## a free-standing (101) film of 5 cation layers cut from tetragonal (P42/nmc) Hf0.5Zr0.5O2, indexed on a 3.6 × 3.6 × 5.2 Å cell, Hf and Zr in alternate planes, with 6 H2O taken up on each face per 45 Å² cell
r²SCAN+rVV10 results
remark: not checked against measurements; some molecules are loosely bound and turn easily; sensitive to the arrangement of H
cation layer 1–2 spacing change vs. bulk (layer 1 on the higher-E_vac side): 1.0 %
cation layer 2–3 spacing change vs. bulk (layer 1 on the higher-E_vac side): 0.5 %
cation layer 3–4 spacing change vs. bulk (layer 1 on the higher-E_vac side): 0.4 %
cation layer 4–5 spacing change vs. bulk (layer 1 on the higher-E_vac side): 1.0 %

## unsupported 6-cation-layer HfO2 (100) slab cleaved from the antipolar Pbca phase, indexed on a 10.0 × 5.2 × 5.0 Å cell, with 1 H2O taken up on each face per 26 Å² cell
r²SCAN+rVV10 results
remark: not checked against measurements
percent change in the distance between cation planes 1 and 2 with respect to the bulk (counting inward from each surface and averaging the two): -0.4 %
percent change in the distance between cation planes 2 and 3 with respect to the bulk (counting inward from each surface and averaging the two): 0.1 %
percent change in the distance between cation planes 3 and 4 with respect to the bulk (counting inward from each surface and averaging the two): -0.1 %

## a free-standing (112) film of 10 cation layers cut from tetragonal (P42/nmc) ZrO2, indexed on a 3.6 × 3.6 × 5.2 Å cell, bare
r²SCAN+rVV10 results
remark: this method missed its lab check
percent change in the distance between cation planes 1 and 2 with respect to the bulk (counting inward from each surface and averaging the two): -16.2 %
percent change in the distance between cation planes 2 and 3 with respect to the bulk (counting inward from each surface and averaging the two): 9.9 %
percent change in the distance between cation planes 3 and 4 with respect to the bulk (counting inward from each surface and averaging the two): -1.5 %
percent change in the distance between cation planes 4 and 5 with respect to the bulk (counting inward from each surface and averaging the two): 0.3 %
percent change in the distance between cation planes 5 and 6 with respect to the bulk (counting inward from each surface and averaging the two): 0.1 %